Computed values

| Crystal | Theory | Result |
|---|---|---|
| K adsorbed on free-standing single-layer 2H-WSe₂ | HSE06 hybrid DFT | thermodynamically stable charge state with the Fermi level at mid-gap 1 e; highest stable charge state 1 e; most negative stable charge state 0.00 e |
| freestanding 2H-phase WS₂ monolayer with one W atom replaced by Nb under 2% in-plane biaxial tension | rev-vdW-DF2 | thermodynamically stable charge state with the Fermi level at mid-gap -1 e |
| in-layer Te interstitial defect in free-standing ML 2H-MoTe₂ | HSE06 hybrid DFT | thermodynamically stable charge state with the Fermi level at mid-gap 0.00 e; highest stable charge state 1 e; most negative stable charge state -1 e |